| formula | system | theory | remark | result |
|---|---|---|---|---|
| HO2⁻-induced Si–O scission in Si(OH)3-OSiH3 (a cluster mimicking SiO2) in aqueous medium via a pathway that preserves the reagent's O–O bond | 3 additional explicit H₂O, etchant at 1 mol L⁻¹, associative reaction path | DLPNO-CCSD(T)/CBS//B3LYP-D4 plus ωB97M-V/SMD solvation | this method missed its lab check; the change with temperature is unreliable | log10 of the per-bond transition state theory rate in s⁻¹ at 80 °C in 1 M etchant 2.6 |
| WF(NH2) → W(NH2) + F (gas phase) | - | PBE0-D3(BJ)//ωB97X-D3(BJ) | not checked against measurements; a ground state's spin is unsure | dissociation energy at 0 K 5.96 eV |
| one bismuth atom on free-standing monolayer 1H-WSe2 with a vacancy of one tungsten and all its six selenium neighbours | - | r2SCAN+rVV10 | not checked against measurements; the empty opening is metastable; the atom falls into the opening, which then holds it; leaving the opening costs more | activation energy for penetration of the sheet from the site where it lands 0.00 eV |
| InGaZnO4 quenched into the amorphous state at 3 K ps⁻¹ | O atom (bonded to 1 In, 1 Ga and 2 Zn; to 1 In, 1 Ga and 1 Zn without the defect; 3.96 Å from the defect) at interstitial H (charge -1; as H on metal; nearest metals Zn at 1.7 Å, Zn at 1.9 Å, In at 2.2 Å, Ga at 2.7 Å and Ga at 3.1 Å) | HSE06 on r2SCAN geometries | such values missed their lab check; a learned potential made the glass; usually not the lowest form at this charge; includes a lasting rearrangement of the glass | ¹⁷O quadrupole coupling constant (C_Q) -2.79 MHz |